* phosphosilicate glass with one P to eight Si (modelled as Si32P4O74), one Kr atom, at one cell's lowest site, centred 2.78 Å from the nearest atom of the undisturbed glass, closest contact Kr to O 2.93 Å: r2SCAN on r2SCAN+rVV10 geometries (remark: not checked against measurements; the glass is a bond-switching model) solution energy (from the free gas, negative if bound) 0.29 eV
* Co(0001): cyclo[C(CH2CH3)CH2CH2CH2CH]* → cyclo[C(CH2CH3)CH2CH2CHCH]* + H*: harmonic transition-state theory on RPBE//rev-vdW-DF2 log10 of the backward rate constant in s⁻¹ (300 °C, per site at unit coverages) 9.1, log10 of the reaction probability per collision from the gas (300 °C) -14.0
* gas-phase dissociative ionization e⁻ + 1,3,5-C6H3F3 → C6H2F3⁺ (SMILES Fc1[c]c(F)cc(F)c1) + H + 2 e⁻, parent molecule: 1,3,5-trifluorobenzene: CCSD(T)//ωB97X-D3(BJ) thermochemical threshold energy at 0 K 14.68 eV
* amorphous SiO2 with 4.1 OH per nm², reaction ethanedithiol → C2H5S2* + H* (by S-H scission, opening one of the surface's Si-O bonds; ethanedithiol = 1,2-ethanedithiol), 1.45 nm² cell, gas at 10 Pa: transition-state theory on HSE06-D3(BJ)//r2SCAN+rVV10 (remark: r2SCAN+rVV10 missed its lab check on sticking probabilities; one patch of a glass that a learned potential made; the slab has a lower form) Arrhenius activation energy of the reaction from the adsorbed state (250 °C) 1.40 eV, log10 of the rate constant of the reaction from the adsorbed state in s⁻¹ (250 °C) -1.9, log10 of the reverse rate constant in s⁻¹ (250 °C) 3.4, log10 of the forward rate per site in s⁻¹, ignoring the reverse reaction (250 °C) -5.3
* gas-phase dissociation SiCl2(OMe2) → SiCl2 + Me2O: CCSD(T)//ωB97X-D3(BJ) (remark: not checked against measurements) bond dissociation energy at 0 K 0.66 eV
* interstitial carbon in a monoclinic HfO2(010) stack between TiN(001) electrodes, interface 1, 2.1 Å from the electrode's surface plane, 9.4×10¹³ /cm²: DFT-PBEsol (remark: one site in one model; the defect moves or rebonds away from this site; includes another atom's leaving its site) number of Bader electrons that the electrode gains from the defect -1.45, Bader charge of the C atom -1.67 e
* Y:Hf0.5Zr0.5O2 in the antipolar Pbca phase, 6.25 cation% Y, with compensating V_O on 1.56% of O sites, on a (111) polar-phase template at +1% epitaxial strain, in its own energetically favored orientation, one Hf15Zr15Y2O63 quasirandom configuration: HSE06 on r2SCAN+rVV10 geometries (remark: not checked against measurements) energy relative to the polar Pca21 film -5.1 meV per formula unit
* a-InGaZnO4 obtained at a quenching rate of 270 K ps⁻¹, H atom (neighbours Ga at 1.56 Å (which has 3 O); nearest O at 2.76 and 2.79 Å) at an O vacancy holding one H (charge 0; as H on metal; the missing O was bonded to 1 In, 1 Ga and 2 Zn; nearest metals Ga at 1.9 Å, Zn at 2.4 Å, Zn at 2.5 Å, In at 2.9 Å and Ga at 3.4 Å): LAK on r2SCAN geometries (remark: not checked against measurements; a learned potential made the glass; this form is never the stable one in HSE06) isotropic ¹H hyperfine coupling 4.6 MHz, principal ¹H hyperfine value (smallest in size) 3.1 MHz, principal ¹H hyperfine value (middle in size) 3.3 MHz, principal ¹H hyperfine value (largest in size) 7.3 MHz
* the gas-phase dissociation RhCp(CNMe) → RhCp + CNMe, CNMe: methyl isocyanide: B2GP-PLYP-D3(BJ)//ωB97X-D3(BJ) (remark: not checked against measurements; a ground state's spin is unsure) bond dissociation energy at 0 K 2.03 eV
* gaseous Rh(CO)4, name: tetracarbonylrhodium: ωB97M-V without VV10//ωB97X-D3(BJ) dipole moment 0.01 D
* amorphous oxide with a metal composition of In:Ga:Zn = 3:1:1, Ga atom (bonded to 4 O; 3.45 Å from the defect) at an O vacancy (charge +2; the missing O was bonded to 2 In and 2 Zn; nearest metals Zn at 2.2 Å, In at 2.4 Å, In at 2.5 Å, Zn at 2.7 Å and Ga at 3.4 Å): DFT-r2SCAN (remark: such values missed their lab check; a learned potential made the glass; the sign means little, as η is near 1) quadrupole coupling C_Q of ⁷¹Ga 22.6 MHz, field-gradient asymmetry η 1
* Si–O bond cleavage in Si(OH)3-OSiF3 (a cluster model of SiO2) by HF2⁻ in aqueous solution, explicit solvation by 3 further H2O, 1 mol dm⁻³ etchant, by an associative mechanism: PBE0-D3(BJ)/SMD//B3LYP-D4 (remark: this method missed its lab check) Gibbs energy barrier at 25 °C (largest rise from the reactants or any minimum reached first) 33.5 kJ/mol, log10 of the Eyring rate per bond in s⁻¹ (25 °C, 1 mol/L of etchant) 6.9
* HfF4(s) in C2/c, etch reaction HfF4(s) + 2 Hacac(g) → HfF2(acac)2(g) + 2 HF(g): RPBE//r2SCAN+rVV10 (remark: only r2SCAN+rVV10 has a lab check's verdict) overall reaction energy per atom removed 0.67 eV
* gas-phase reaction MoFCl4 → MoCl4 + F: a collision-limit estimate on r2SCAN-D4//PBE0-D3(BJ) (remark: not checked against measurements) log10 of an upper bound on the high-pressure rate constant in s⁻¹ (200 °C) -21.7, log10 of an upper bound on the high-pressure rate constant in s⁻¹ (300 °C) -15.0, log10 of an upper bound on the high-pressure rate constant in s⁻¹ (400 °C) -10.4
* cubic Y2O3, N at an interstitial site: DFT-HSE06 distance from the N atom to its nearest neighbour, O (charge +3) 1.26 Å, distance from the N atom to its nearest neighbour, O (charge +2) 1.36 Å, distance from the N atom to its nearest neighbour, O (charge 0) 1.35 Å, distance from the N atom to its nearest neighbour, O (charge -1) 1.47 Å
* aqueous Ge–Ge bond scission in the Ge model cluster GeH(OH)2–GeH3 by HF, explicit solvation by 3 further H2O, 1 mol dm⁻³ etchant, by an associative mechanism: ωB97M-V/C-PCM//B3LYP-D4 (remark: this method missed its lab check; in ωB97M-V/SMD it lies below a neighboring minimum, so is no barrier from that side) Gibbs energy of the first transition state relative to the separated reactants (Ge-F forms and 2 H transfers, 25 °C) 56.7 kJ/mol, Gibbs energy of the third transition state relative to the separated reactants (H transfer, 25 °C) 132.5 kJ/mol